[hybrid DFT (HSE06)] Ge5S5SeSn (Pm, #6): calculated band-gap energy = 0.0 eV
[evGW0@r²SCAN] MgSSeZn (Pm, #6), ε_biax = -1.6% in the (001) plane: calculated band-gap energy = 3.8 eV
[GW (G0W0 from HSE06)] Cl (Cmce, #64): calculated band-gap energy = 6.0 eV
[HSE06@PBE] Hf3N8Si3 (C2, #5), ε_biax = +1% in the (001) plane: calculated band-gap energy = 3.1 eV